Simulation summary

| Crystal | Symmetry | Functional | Remark | Result |
|---|---|---|---|---|
| Y4Ga5Si2 | P2/m | r²SCAN | - | partial DOS of Y 4d states at EF per eV and Y atom 0.69; partial DOS of Ga 4s states at EF per eV and Ga atom 0.053; partial DOS of Ga 4p states at EF per eV and Ga atom 0.32; partial DOS of Si 3p states at EF per eV and Si atom 0.17 |
| PdInTe | F-43m | r²SCAN | - | mean net atomic charge of Pd from Bader analysis -0.41 e; mean net atomic charge of In from Bader analysis 0.68 e; mean net atomic charge of Te from Bader analysis -0.27 e |
| ScHfAl2 | Cmmm | r²SCAN | - | interband imaginary permittivity ε″ at 0.5 eV 55; interband imaginary permittivity ε″ at 0.75 eV 36; interband imaginary permittivity ε″ at 1 eV 29; interband imaginary permittivity ε″ at 1.25 eV 24; interband imaginary permittivity ε″ at 1.5 eV 21; interband imaginary permittivity ε″ at 2 eV 18 |
| Sc2CoSn2 | I41/amd | r²SCAN | - | small-sphere absorption in water over the 400–700 nm range 12 μm²/μm³; small-sphere absorption in water over the 700–1350 nm range 3.9 μm²/μm³ |
| CoGa2F9 | C2/m | HSE | - | computed minimum direct energy gap 4.15 eV |
| Yb3Al5O12 | Ia-3d | r²SCAN | - | ΔE to next CB (same spin) 0.00 eV; m*_DOS,h 24 m0; Nv at room temperature 3e+21 cm^-3; energy separation to the next valence band of the same spin 0.00 eV |
| Mg4Pt2GaGe | P-6m2 | r²SCAN | - | mean atomic volume 17.6 Å³/atom |
| HfIrPtZn | I-4m2 | r²SCAN | metallic, and in good metals electrons carry most of the heat | bulk/shear modulus ratio 2.56; longitudinal sound velocity 4.44 km s⁻¹; shear-wave speed cs 2.25 km s⁻¹; Debye-averaged speed of sound 2.52 km s⁻¹; T_Debye 300 K; minimum lattice contribution to the thermal conductivity 0.79 W m-1 K-1 |
| C17H14Cl2O3 | P-1 | r2SCAN+rVV10 shifted to the HSE06 gap | - | refractive index n (λ → ∞) 1.93; high-frequency relative permittivity 3.71; n at 589 nm 2.12; Δn (long-wavelength limit) 0.633; optical birefringence at 589 nm 1.009; direct optical absorption onset E_onset at 1 μm⁻¹ 2.74 eV |
| AgBi5Nb4O18 | Cm | r2SCAN shifted to the HSE06 gap | - | direct optical absorption onset E_onset at 1 μm⁻¹ 3.84 eV; computed E_onset − Eg 0.23 eV; direct optical absorption onset E_onset at 10 μm⁻¹ 4.62 eV; linear absorption coefficient (direct transitions, 589 nm) 0.00 per μm; ideal solar cell efficiency for a 0.5 μm thick absorber with direct absorption only 0.2 % |
| Tl3Ba2UTe6 | C2/m | r2SCAN+rVV10 shifted to the HSE06 gap | - | index of refraction at 12° to the a-axis for a wavelength of 589 nm 2.96; refractive index along the b axis at 589 nm 3.04; refractive index at 589 nm at 31° to the c axis 3.14 |
| WFeCo2 | Fm-3m | r²SCAN | - | ħω_p (intraband, unscreened) 4.32 eV; lowest bulk plasmon energy 17.70 eV; solar absorptance at zero transmittance 46 %; visible transmittance T_vis at a film thickness of 10 nm 16 %; interband ε2 averaged over 800–2500 nm 22 |
| LaCuAgSn2 | I-4m2 | r²SCAN | - | principal EFG component Vzz at the La site 3.03 ×10²¹ V/m²; ηQ(La) 0.00; absolute value of eQV_zz/h at the lanthanum nucleus 15.1 MHz; highest pure quadrupole resonance frequency of lanthanum 3.23 MHz; principal EFG component Vzz at the Cu site -1.26 ×10²¹ V/m²; ηQ(Cu) 0.00 |
| Nb3Rh4Pd | Pmma | r²SCAN | - | maximum ρλ over the transport axes 23.1 ×10⁻¹⁶ Ω m² |
| Ba2Cu2Al | Immm | r²SCAN | - | wavelength of the dip in R(λ) 400 nm; reflectance R(λ_dip) 41 % |
| AgCuBr4 | C2/c | r2SCAN+rVV10 | - | hole eff. mass (a direction) 0.52 m0; hole effective mass along b 1.1 m0; effective mass of holes along c* 27 m0 |
| Eu2Te4O11 | C2/c | r²SCAN | - | formation energy per atom -1.78 eV atom⁻¹ |
| Cu2HfTe2S | C2/m | r²SCAN | - | elastic modulus c46 1.6 GPa |
| VCuZn | Cmme | r²SCAN | - | ε′(633 nm) -2.4; imaginary relative permittivity (2nk) at 633 nm 27 |
| Ba4AuN | Cmcm | r²SCAN | - | n(Ba 5p) per atom summed over filled states 6.0; DOS-weighted average of E − EF over occupied Ba 5p states -14.24 eV; n(Au 5d) per atom summed over filled states 9.9; DOS-weighted average of E − EF over occupied Au 5d states -4.56 eV; n(N 2p) per atom summed over filled states 4.7; DOS-weighted average of E − EF over occupied N 2p states -2.17 eV |
| Ag3In2Ga2 | C2/m | r²SCAN | - | partial DOS of Ag 4d states at EF per eV and Ag atom 0.053; partial DOS of In 5s states at EF per eV and In atom 0.12; partial DOS of In 5p states at EF per eV and In atom 0.33; partial DOS of Ga 4s states at EF per eV and Ga atom 0.11; partial DOS of Ga 4p states at EF per eV and Ga atom 0.30 |
| Ti7Co6 | R-3m | r²SCAN | - | largest magnetic moment from the spin density integrated over an atomic sphere 0.42 μ_B |
| Bi2O2(SeO4) | Ccce | r²SCAN | - | n(Bi 6s) per atom summed over filled states 1.8; Bi 6s-band center vs. VBM (occupied states) -7.95 eV; n(Bi 6p) per atom summed over filled states 1.2; Bi 6p-band center vs. VBM (occupied states) -3.56 eV; n(Se 4p) per atom summed over filled states 1.4; Se 4p-band center vs. VBM (occupied states) -5.99 eV |
| La2Pd6Sb | C2/m | r²SCAN | - | R at λ = 450 nm 44 %; R at λ = 550 nm 47 %; R at λ = 633 nm 50 %; R at λ = 650 nm 51 % |